First-principles data

Rh5ZrSi (#123), substitutional Fe on the Rh site (FeRh) (11-fold site), 1 out of 20 by PET-OMat-S (machine-learned potential) → ΔE_sub 0.7 eV